Simulation summary

At the DFT (r2SCAN) level, Si on N's site with added H near the interface of Si3N4 on the polar faces of GaN (3.9 Å into the GaN from interface 1, the Ga face, (0001), of GaN against Si3N4) (remark: one site in one model; includes a wider rearrangement of the stack; its depth differs with its charge; not checked against measurements) shows a H binding energy (positive if bound) relative to interstitial H 4.9 Å into GaN, Fermi level at the GaN VBM of -0.79 eV, a hydrogen binding energy (> 0 if bound) relative to the interstitial 4.9 Å within GaN, EF at mid-gap of GaN of -0.35 eV and a binding energy (bound if positive) versus interstitial H at a depth of 4.9 Å in GaN, Fermi energy at the CBM of GaN of 0.59 eV.